| Formula | Space group | Case | Method | Remark | Result |
|---|---|---|---|---|---|
| 6-atom Rh nucleus on low-cristobalite SiO2(101) covered with 4.9 NH2 per nm² | - | lowest-lying isomer found, unreacted with the support | rev-vdW-DF2 | the same calculation in r2SCAN+rVV10 missed its lab check; may include a change of the surface itself; the surface is metastable, as it has a lower form | average adatom–adatom binding energy per atom of the cluster, isolated-adatom reference (positive = attractive) 1.15 eV; single-atom removal energy, referenced to an isolated adatom on the surface 1.49 eV; ΔE per atom relative to bulk metal 2.49 eV; average binding energy per atom of the supported cluster, free-atom reference (positive = bound) 3.62 eV |
| monoclinic HfO2 | - | pair made of Ba substituting for Hf and a missing O atom, charge -1, spin 1/2, on the O site with 3 Hf at a mean 2.08 Å, about C1 symmetry, nucleus: Hf with 6 O at 1.99 to 2.24 Å, 3.59 Å from the atom with the most spin | DD-PBE0 on HSE06 geometries | hardly checked against measurements for such a metal; the orbital term is left out, and may be large; the isotropic part lacks core polarization | isotropic component of the ¹⁷⁷Hf hyperfine tensor 129 MHz; axial part (A∥ − A_iso)/2 of the ¹⁷⁷Hf hyperfine tensor 12.1 MHz |
| H2(ads) → 2 H(ads) on acac-covered Ru(10-15) (2.4 ligands nm⁻²) | - | 1.69 nm² cell, acac: acetylacetonate | r2SCAN+rVV10//rev-vdW-DF2 | the same calculation in rev-vdW-DF2 missed its lab check on clean surfaces' barriers; it may split as it lands | ETS − EIS, with the adsorbed reactant as initial state 0.13 eV |
| diamond cubic Si | Fd-3m | pair made of a substitutional C impurity and a substitutional C impurity, net spin moment: 0 μB for charge 0, 1 μB for charge -1 | HSE06 + one-dimensional multiphonon theory | the spin is unsure; may be a broken-symmetry spin state; the pair isn't bound at some charges; from an extrapolated curve; other routes probably dominate; such values missed their lab check badly, and real capture can be far faster | hole-capture cross section of the -1 charge state at 300 K, direct multiphonon process 1.8e-18 cm²; hole-capture cross section of the -1 charge state at 150 K, direct multiphonon process 3.1e-19 cm²; hole-capture cross section of the -1 charge state at 450 K, direct multiphonon process 9.1e-18 cm²; direct multiphonon hole capture coefficient at 300 K for the defect in charge state -1 2.7e-11 cm³/s; activation energy of the hole capture cross section near 300 K for charge state -1 0.09 eV |
| amorphous In-Ga-Zn oxide (In:Ga:Zn = 1:4:1) | - | Ga atom (with a share of the trapped electrons; neighbours O at 1.93, 1.97, 2.05 and 2.09 Å; nearest metal Ga at 2.54 Å; 1.73 Å from the defect) at an O vacancy (charge 0; the missing O was bonded to 2 Ga; nearest metals Ga at 1.7 Å, Ga at 1.7 Å, Zn at 2.7 Å, Ga at 2.9 Å and Zn at 3.1 Å) | r2SCAN ΔSCF | not checked against measurements; a learned potential made the glass | XPS chemical shift ΔEb of the Ga 2p level relative to its mean in the defect-free film -0.41 eV |
| dissociation of adsorbed O3 to adsorbed O2 and O on Ir(111) with 1.9 preadsorbed acetylacetonate ligands per nm² | - | 1.61 nm² cell, acac: acetylacetonate | harmonic transition-state theory on RPBE//rev-vdW-DF2 | no saddle was found on the path | decadic logarithm of the reactive sticking coefficient at 300 °C in the absence of blocking by the layer 0.0 |
| otherwise clean Ge(001)-(2×1) surface | - | reaction SiH2CH3* → SiH(CH3)* + H* (decomposition of an adsorbed fragment; the group's H moves to a surface Ge atom that is bonded to its site, and its Si atom bonds to a surface Ge atom that is bonded to its site) at neighbouring atoms of two dimers in one row (Ge-SiH2CH3 and Ge-H), 2.56 nm² simulation cell | r2SCAN+rVV10 | a state with two lone dangling bonds may have a lower, spin-polarized form; the reference surface relaxed to a lower form | bond distance of the new H-Ge bond in the product state 1.55 Å; bond distance of the new Si-Ge bond in the product state 2.39 Å |
| cubic Y2O3 | Ia-3 | pair made of N substituting for O and N substituting for O, charge +2, spin 1, about C2 symmetry, nucleus: O with 4 Y at 2.20 to 2.35 Å, 4.61 Å from the atom with the most spin, mean of 2 alike | HSE06 | - | ¹⁷O A_iso -1.03 MHz; axial component of the ¹⁷O hyperfine tensor, (A∥ − A_iso)/2 -0.35 MHz; electric quadrupole interaction constant eQV_zz/h of O-17 -0.79 MHz; asymmetry parameter η 0.61; atomic spin population (Voronoi partitioning) 0.004 electrons; p contribution to the site's PAW-sphere spin magnetisation 0.003 electrons |
| monoclinic ZrO2 | P21/c | Al on Zr's site next to Al on Zr's site, charge -1, spin 1/2, about C1 symmetry, nucleus: Al with 4 O at 1.84 to 1.88 Å, part of the defect, 2.65 Å from the atom with the most spin | HSE06 | this charge is never the stable one | ²⁷Al quadrupolar coupling constant 10.1 MHz; asymmetry parameter η 0.22; atomic spin population (Voronoi partitioning) -0.007 electrons; s-orbital spin population in the atom's PAW sphere -0.001 electrons; p contribution to the site's PAW-sphere spin magnetisation -0.003 electrons; d-projected spin magnetization within the atom's PAW sphere -0.001 electrons |
| β-Ga2O3 | C2/m | Be on Ga's site next to C on O's site, in its lowest form at each charge | r2SCAN | not checked against measurements | relaxation volume in charge state +3 with the Fermi level at the valence band maximum 4.5 Å^3; relaxation volume at charge +3, Fermi level at the bottom of the conduction band 26.2 Å^3; rate of change of the formation energy with equibiaxial tensile strain in (001), charge +3, Fermi level at the top of the valence band 124 meV/%; strain coefficient of the formation energy for uniaxial stress along [100], tension positive, charge state q = +3, EF = VBM 129 meV/% |
| Ba-doped tetragonal (P42/nmc) HfO2 with Ba on 6.25% of cation sites and compensating vacancies on 3.12% of O sites | - | film constrained in plane to the (001) net of the polar phase, biaxially strained by 0%, own lowest-energy orientation, alloy modeled by one Hf30Ba2O62 SQS | r2SCAN+rVV10 | this method missed its lab check; the tetragonal cell is distorted, and is tetragonal only on average | relative energy (polar Pca2_1 film = 0) 23.8 meV per formula unit |
| amorphous In-Ga-Zn-O (In:Ga:Zn = 1:2:1) | - | O atom (bonded to 1 In, 1 Ga and 1 Zn; 3.11 Å from the defect) at an O vacancy (charge 0; the missing O was bonded to 2 In and 1 Ga; nearest metals Zn at 1.5 Å, Ga at 1.8 Å, In at 2.2 Å, In at 2.4 Å and In at 3.7 Å) | r2SCAN | not checked against measurements; a learned potential made the glass; with the core hole its sign may differ | initial-state ΔBE(O 1s) vs. the O mean in the defect-free film -0.22 eV; O 1s binding energy shift without final-state effects, relative to the same atom in the absence of the defect 0.11 eV |
| acac* + H2O2* → Hacac* + OOH* on Pt(111) | - | Hacac: acetylacetone (enol), acac: acetylacetonate | harmonic transition-state theory on r2SCAN+rVV10//rev-vdW-DF2 | the same calculation in rev-vdW-DF2 missed its lab check on barriers | log₁₀(k_−1/s⁻¹), reverse step, per site with θ = 1 for each reacting adsorbate, T = 300 °C 13.0 |
| gas-phase protolysis Ti(N(CH3)2)3Cp + HI → Ti(N(CH3)2)3I + CpH | - | - | ωB97M-V//ωB97X-D3(BJ) | - | Eckart transmission coefficient for the highest-energy transition state at 100 °C 1; Eckart transmission coefficient for the highest-energy transition state at 200 °C 1; Eckart transmission coefficient for the highest-energy transition state at 300 °C 1; Eckart transmission coefficient for the highest-energy transition state at 400 °C 1 |
| hydroxyl-covered wurtzite-type ZnO(0001) bearing 5.6 bridge-bonded OH groups per square nanometer | - | surface O atom (bonded to Zn, and to Hf of the adsorbate; 0.6 Å above the adsorbate-free surface's top heavy atom) beside the adsorbed product of the step O-H* + Hf(NMe2)4 → O-Hf(NMe2)3* + HNMe2, adsorbate coverage of 0.92 per nm² | PBEsol ΔSCF on r2SCAN+rVV10 geometries | its lab check passed, but had no case like this; the slab has an unscreened polarization field; the slab's own field lowers the top's lines by roughly 0.2 eV against the substrate's; the product may have lower forms | O 1s core ionization energy (relative to the vacuum level of the surface with no adsorbate, calibrated using one experimental peak) 532.60 eV; ΔEB(O 1s) relative to the substrate line -0.92 eV |
| aqueous oxidation of the Si-H bond of SiH2(GeH3)-H (a SiGe cluster model) by H2O2 with NH3 | - | microsolvated by 3 additional waters, 1 M etchant with its components preassociated, oxidation via a stepwise route | r2SCAN-D4/SMD//B3LYP-D4 | this method missed its lab check; the change with temperature is unreliable | base-10 logarithm of the per-bond Eyring rate in s⁻¹ at 80 °C and a pre-associated etchant concentration of 1 mol L⁻¹ 1.7 |
| amorphous InGaZnO4 generated with a cooling rate of 3 K/ps | - | Ga atom (bonded to 4 O; 3.54 Å from the defect) at an O vacancy holding one H (charge +1; as H on metal; the missing O was bonded to 1 In, 1 Ga and 1 Zn; nearest metals Ga at 1.9 Å, Zn at 1.9 Å, In at 2.2 Å, Ga at 3.5 Å and Ga at 3.5 Å) | r2SCAN | not checked against measurements; a learned potential made the glass; without the cell's charged background, about 0.2 eV higher per unit of positive charge; with the core hole its sign may differ | initial-state ΔBE(Ga 1s) vs. the Ga mean in the defect-free film -0.06 eV; Ga 1s binding energy shift without final-state effects, relative to the same atom in the absence of the defect 0.05 eV |
| dissociation of adsorbed MoBr4 into adsorbed MoBr3 and Br on CH3-precovered Mo(110) (7.1 CH3 per nm²) | - | periodic surface cell of 1.12 square nanometres | harmonic transition-state theory on optB88-vdW//rev-vdW-DF2 | the same calculation in rev-vdW-DF2 missed its lab check on clean surfaces' barriers; may be too fast, as any rise to the separated fragments isn't counted | base-10 logarithm of the forward reaction rate constant in s⁻¹ at 200 °C 9.1; base-10 logarithm of the forward reaction rate constant in s⁻¹ at 300 °C 9.8; base-10 logarithm of the forward reaction rate constant in s⁻¹ at 400 °C 10.3; decadic logarithm of the reactive sticking coefficient at 300 °C in the absence of blocking by the layer 0.0 |
| bare rutile TiO2(110) | - | reaction N2H4 → NHNH2* + H* (dissociative adsorption), 1.15 nm² cell | r2SCAN+rVV10 | this method missed its lab check on barriers; sensitive to the slab's thickness | activation barrier relative to the adsorbed state 0.61 eV; ETS − E(separated reactants) -1.37 eV; ΔE‡_rev 0.12 eV |
| amorphous oxide of In and Ga in the atomic ratio 1:1 | - | Ga atom (bonded to 4 O; to 5 O without the defect; 3.31 Å from the defect) at an O vacancy with one H 2.1 Å away (charge -1; as H on metal; the missing O was bonded to 3 Ga; the metals nearest to the vacant site are Ga at 1.7 Å, In at 1.7 Å, Ga at 2.7 Å, Ga at 3.3 Å and Ga at 3.4 Å) | LAK on r2SCAN geometries | such values missed their lab check; a learned potential made the glass; metals trap two of the electrons, and in HSE06 such forms are almost never as stable as charge +1; includes a lasting rearrangement of the glass | ⁷¹Ga QCC (C_Q) 11.5 MHz |
| bare AlN(10-10) | - | Si atom (bonded to H and 3 Cl, and to N of the surface) of intact adsorbed SiHCl3, coverage 1.08 per nm² | PBEsol ΔSCF on r2SCAN+rVV10 geometries | not checked against measurements; partly dissociated, with a bond stretched by over 18%; at best metastable, as a reacted form is lower | ΔEb(Si 2p3/2) relative to the Si site with bonds to H and 3 Cl in an isolated SiHCl3 molecule -1.60 eV |
| reaction AlH3(N(CH3)3)* → AlH3* + N(CH3)3* on Al-terminated γ-TiAl(110) precovered with 17.5 Al per nm² | - | periodic surface cell of 1.37 square nanometres | harmonic transition-state theory on RPBE//rev-vdW-DF2 | may be too fast, as any rise to the separated fragments isn't counted | base-10 logarithm of the forward reaction rate constant in s⁻¹ at 200 °C 5.7; base-10 logarithm of the forward reaction rate constant in s⁻¹ at 300 °C 7.1; base-10 logarithm of the forward reaction rate constant in s⁻¹ at 400 °C 8.0; base-10 logarithm of the reactive sticking coefficient at 300 °C -6.4 |
| Si(111) with an overlayer of Si3N4 | - | Si atom (bonded to 4 N at 1.66 to 1.82 Å; 2.3 Å from the defect's centre; 4.6 Å into the amorphous Si3N4 from the interface) at interstitial H (charge +1; 3.3 Å into the amorphous Si3N4 from the interface) in a stack | r2SCAN ΔSCF on HSE06 geometries | atoms' shifts narrowly missed their lab check; one small model of the interface; the frozen core made Si's shifts 12% too large in test molecules; includes this model's interface dipole | Si 2p binding energy shift with respect to the average in the interior of defect-free silicon 3.35 eV |
| vapor-phase conversion of SiCl2(CH3)2 and Al(CH3)3 into SiCl(CH3)3 and Al(CH3)2Cl by exchange of ligands | - | - | transition-state theory with Eckart tunneling on PBE0-D3(BJ)//ωB97X-D3(BJ) | not checked against measurements | log10 of the bimolecular rate constant in cm³/(molecule·s) at 100 °C (high-pressure limit) -27.4; log10 of the bimolecular rate constant in cm³/(molecule·s) at 200 °C (high-pressure limit) -24.9; log10 of the bimolecular rate constant in cm³/(molecule·s) at 300 °C (high-pressure limit) -23.2; log10 of the bimolecular rate constant in cm³/(molecule·s) at 400 °C (high-pressure limit) -22.0 |